DFT results

r²SCAN+rVV10 gives the band of the O-H stretch of weakly hydrogen-bonded OH bonded to Si (the lower in wavenumber of 2 such; one mode per cell) at the reacting site before the step O-H* + Hf(NEtMe)4 → O-Hf(NEtMe)3* + HNEtMe on α-cristobalite SiO2(101) with 4.9 single silanols per nm² (1.6 nm² cell) (remark: not checked against measurements) an IR intensity per cell from the dynamic dipole normal to the surface of 18 km/mol. r²SCAN+rVV10 gives the band of the umbrella of CH3 bonded to three Ru (2 modes per cell) at the reacting site before the step AlMe2* → AlMe* + Me* (earlier: AlMe3 monomer dissociates at its bond to Me) on pristine Ru(0001) (slab model with a cell area of 1.0 nm²) (remark: not checked against measurements; one Me had left the Al atom beforehand, which the equation doesn't show; other bonds also changed, which the equation doesn't show) an IR intensity per cell from the dynamic dipole normal to the surface of 22 km/mol.